DFT results

1. the gas-phase dissociative electron attachment e⁻ + Ta(NEt)H3 → TaH3 + NEt⁻: r²SCAN-D4//ωB97X-D3(BJ) (remark: not checked against measurements) thermochemical threshold energy at 0 K 6.14 eV
2. the gas-phase ion-pair formation e⁻ + SnCl(NMe2)2 → Sn(NMe2)2⁺ + Cl⁻ + e⁻: B2GP-PLYP-D3(BJ)//ωB97X-D3(BJ) (remark: not checked against measurements) thermochemical threshold energy at 0 K 5.76 eV